Simulation summary

| Compound | Symmetry | Case | Functional | Result | experimental value |
|---|---|---|---|---|---|
| monoclinic WNbN₂Cl₂ | Cm | (100) plane strained biaxially by -2.4% | PBE+D3(BJ) | DOS within ~0.2 eV of EF 0.330 states/eV per atom; strain energy 22.89 meV/atom; mean in-plane normal stress in the tension-positive convention -10.43 GPa | - |
| trigonal Ge₂Sc₂S₅ | P3̄m1 | - | LDA | volume per atom 20 Å^3/atom | - |
| rhombohedral scandium indium oxide (ScInO₃) | R32 | under 8 GPa pressure | HSEsol | calculated lowest direct bandgap 4.899 eV | - |
| W3Ge2Si4 | Cm | +2.25% biaxial strain in the (100) plane | PET-OMat-S (machine-learned potential) | strain energy 19.91 meV/atom; mean in-plane normal stress in the tension-positive convention 9.500 GPa | - |
| SnO | Pmn21 | at 1 GPa | HSE06 | calculated bandgap 2.1 eV | SnO (P4/nmm) at ambient pressure: band gap = 0.7 eV |
| Li2TaNbO6 | R-3 | +3% uniaxial strain along [11-20] | PBE | calculated bandgap 2.8 eV | - |
| β-SiC | - | - | PBE | total-energy difference E − E_P3m1 0.38 meV/atom | - |
| tetragonal gadolinium manganese indium oxide (GdMnInO₄) | I4mm | using the GdCuInO₄ cell parameters | PBEsol | DOS within ~0.2 eV of EF 0.303 states/eV per atom; spin polarisation in the vicinity of the Fermi level -57.79 %; largest local spin magnetic moment μ_spin 6.758 Bohr magnetons | - |